1. second transition state in the aqueous cleavage of the Si-O bond of SiF3-OSn(OH)3 (a cluster model of a silicate of Sn) by H3PO4, 3 further explicit waters, etchant at 1 mol/L, associative path; at this point: 2 H transfers: B3LYP-D4/C-PCM internuclear distance of the scissile Si–O bond to the leaving group 1.686 Å, magnitude of the imaginary wavenumber 629 cm-1